Simulation summary

Crystal  Case  Theory  Remark  Initial-state oxygen 1s core-electron binding energy minus its mean value in the film without defects [eV]  Initial-state contribution to the O 1s binding energy shift, referenced to the same atom with no defect present [eV]
non-crystalline InGaZnO₄ formed by cooling at 270 kelvin per picosecond  O atom (bonded to 1 In and 2 Ga; 2.78 Å from the defect) at an O vacancy (charge +2; the missing O was bonded to 1 In, 1 Ga and 1 Zn; nearest metals Ga at 1.7 Å, Zn at 2.4 Å, In at 2.9 Å, Zn at 3.1 Å and In at 3.6 Å)  r2SCAN meta-GGA  not checked against measurements; a learned potential made the glass; the structure isn't a minimum in HSE06; without the cell's charged background, about 0.2 eV higher per unit of positive charge; with the core hole its sign may differ  0.90  -0.02